{"compound": "bare (100) face of TiN", "system": "Mo(CO)6 adsorbed on a full inhibitor layer of methanethiol (bound by MeSH → CH3S* + ½ H2; 6.2 per nm²), 1.78 nm² supercell", "method": "r2SCAN+rVV10", "shortest carbon–hydrogen distance, from the molecule to an inhibitor [Å]": 2.83, "Δz of the precursor's Mo from the undisturbed layer's top heavy atom, positive above it [Å]": 3.2, "adsorbate net charge from Bader analysis [e]": -0.02}
{"compound": "a-Si₃N₄ with 4.3 NH₂/nm² and 4.3 NH/nm²", "system": "Mo(C6H6)2 adsorbed on a full inhibitor layer of acetylacetone (enol) (bound by Hacac + NH2* → C5H7O2* + NH3; 3.4 per nm²), less one molecule per cell,, 1.16 nm² supercell", "method": "r2SCAN+rVV10", "remark": "one patch of a glass that a learned potential made; the slab has a lower form", "shortest carbon–hydrogen distance, from the molecule to an inhibitor [Å]": 2.54, "Δz of the precursor's Mo from the undisturbed layer's top heavy atom, positive above it [Å]": 1.5, "adsorbate net charge from Bader analysis [e]": 0.01}
{"compound": "bare Cu(111) surface", "system": "Si(NCO)4 adsorbed on a full inhibitor layer of butanethiol (bound by BuSH → C4H9S* + ½ H2; 6.1 per nm²), 1.48 nm² supercell", "method": "r2SCAN+rVV10", "shortest carbon–hydrogen distance, from the molecule to an inhibitor [Å]": 2.70, "Δz of the precursor's Si from the undisturbed layer's top heavy atom, positive above it [Å]": 3.6, "adsorbate net charge from Bader analysis [e]": -0.02}
{"compound": "bare cubic TaN(100), distorted", "system": "tetrakis(dimethylamido)hafnium adsorbed on a full inhibitor layer of ethanol (bound by EtOH → C2H5O* + ½ H2; 7.8 per nm²), less one molecule per cell,, 1.54 nm² supercell", "method": "r2SCAN+rVV10", "remark": "its electronic state is in doubt; the ideal slab's distortion is peculiar to this cell", "shortest carbon–hydrogen distance, from the molecule to an inhibitor [Å]": 2.64, "Δz of the precursor's Hf from the undisturbed layer's top heavy atom, positive above it [Å]": 3.7, "adsorbate net charge from Bader analysis [e]": 0.01}